Computed values

distorted form of the adsorbate-free c-TaN(100) surface, surface Ta atom (bonded to 5 N, and to N of the adsorbate; 0.5 Å below the adsorbate-free surface's top heavy atom; one of 3 alike) beside intact adsorbed Hf(NMe2)4, at a coverage of 0.65/nm² by r²SCAN ΔSCF on r²SCAN+rVV10 geometries (remark: its lab check passed, but had no case like this; the thin slab distorts; the surface is metastable, as it has a lower form; the slab is probably too thin, so it may be 0.4 eV off) → core-level Ta 4f7/2 binding-energy shift (relative to the substrate's own line) -0.10 eV, initial-state part of the Ta 4f7/2 shift (relative to the substrate's own line) -0.18 eV, final-state (screening) part of the Ta 4f7/2 shift (relative to the substrate's own line) 0.08 eV